freestanding ZrO2 membrane with (001) faces and 6 cation layers, derived from the monoclinic P21/c polymorph, 3 H2O adsorbed on each surface per 27 Å² cell / r²SCAN+rVV10 (remark: not checked against measurements; some molecules are loosely bound and turn easily; sensitive to the arrangement of H) / mean bond length in cation plane 1 from the higher-E_vac surface: 2.142 Å / mean bond length in cation plane 2 from the higher-E_vac surface: 2.143 Å / mean bond length in cation plane 3 from the higher-E_vac surface: 2.144 Å / mean bond length in cation plane 4 from the higher-E_vac surface: 2.144 Å / mean bond length in cation plane 5 from the higher-E_vac surface: 2.144 Å / mean bond length in cation plane 6 from the higher-E_vac surface: 2.155 Å
a free-standing (001) film of 6 cation layers cut from polar orthorhombic (Pca21) Hf0.5Zr0.5O2, polar axis c, Hf and Zr in alternate planes, with 2 × (O added as a peroxide) on each face per 26 Å² cell, faces named by its polarization as cut / r²SCAN+rVV10 (remark: not checked against measurements; the film left that phase as it relaxed, and what it became depends on the search) / average bond length in cation layer 1 from the positive polar surface: 2.153 Å / average bond length in cation layer 2 from the positive polar surface: 2.133 Å / average bond length in cation layer 3 from the positive polar surface: 2.131 Å / average bond length in cation layer 4 from the positive polar surface: 2.131 Å / average bond length in cation layer 5 from the positive polar surface: 2.128 Å / average bond length in cation layer 6 from the positive polar surface: 2.109 Å
a free-standing (-101) film of 8 cation layers cut from monoclinic (P21/c) HfO2, with 5 H2O taken up on each face per 35 Å² cell / r²SCAN+rVV10 (remark: not checked against measurements; some molecules are loosely bound and turn easily; sensitive to the arrangement of H) / mean bond length in cation plane 1 from the higher-E_vac surface: 2.128 Å / mean bond length in cation plane 2 from the higher-E_vac surface: 2.126 Å / mean bond length in cation plane 3 from the higher-E_vac surface: 2.126 Å / mean bond length in cation plane 4 from the higher-E_vac surface: 2.125 Å / mean bond length in cation plane 5 from the higher-E_vac surface: 2.125 Å / mean bond length in cation plane 6 from the higher-E_vac surface: 2.125 Å
unsupported AlN(100) film (NaCl structure, Fm-3m, 8 cation layers), nothing adsorbed on either face / r²SCAN+rVV10 (remark: not checked against measurements) / average nearest-neighbour bond length in cation plane 1 counted inwards from the surface (mean of upper and lower faces): 2.011 Å / average nearest-neighbour bond length in cation plane 2 counted inwards from the surface (mean of upper and lower faces): 2.021 Å / average nearest-neighbour bond length in cation plane 3 counted inwards from the surface (mean of upper and lower faces): 2.014 Å / average nearest-neighbour bond length in cation plane 4 counted inwards from the surface (mean of upper and lower faces): 2.015 Å
freestanding (10-10)-oriented film of wurtzite ZnO (P63mc, 6 cation layers thick), uncapped, biaxial strain: -2% / r²SCAN+rVV10 (remark: not checked against measurements) / average nearest-neighbour bond length in cation plane 1 counted inwards from the surface (mean of upper and lower faces): 1.917 Å / average nearest-neighbour bond length in cation plane 2 counted inwards from the surface (mean of upper and lower faces): 1.960 Å / average nearest-neighbour bond length in cation plane 3 counted inwards from the surface (mean of upper and lower faces): 1.960 Å
a free-standing (110) film of 8 cation layers cut from rutile (P42/mnm) TiO2, bare / r²SCAN+rVV10 (remark: not checked against measurements) / average nearest-neighbour bond length in cation plane 1 counted inwards from the surface (mean of upper and lower faces): 1.916 Å / average nearest-neighbour bond length in cation plane 2 counted inwards from the surface (mean of upper and lower faces): 1.942 Å / average nearest-neighbour bond length in cation plane 3 counted inwards from the surface (mean of upper and lower faces): 1.948 Å / average nearest-neighbour bond length in cation plane 4 counted inwards from the surface (mean of upper and lower faces): 1.950 Å
a free-standing (001) film of 6 cation layers cut from β (C2/m) Ga2O3, indexed on a 12.2 × 3.0 × 5.8 Å cell, 2×1 cell, with 1 × (O replaced by 2 F) on each face per 37 Å² cell / r²SCAN+rVV10 (remark: not checked against measurements) / average nearest-neighbour bond length in cation plane 1 counted inwards from the surface (mean of upper and lower faces): 1.936 Å / average nearest-neighbour bond length in cation plane 2 counted inwards from the surface (mean of upper and lower faces): 1.930 Å / average nearest-neighbour bond length in cation plane 3 counted inwards from the surface (mean of upper and lower faces): 1.931 Å